Simulation summary

Within PET-OMat-S (machine-learned potential), monoclinic WTiV2O8 (space group C2/m, no. 12) (+4.5% uniaxial deformation along [100], cell otherwise fixed) is found to have a strain energy of 16.62 meV per atom and a tension-positive uniaxial stress of 10.22 GPa.

Within r²SCAN, IrAgCuIn (space group Pmmm) (-0.75% biaxial strain in the (001) plane) is found to have a cell volume per atom of 15.6 Å³/atom.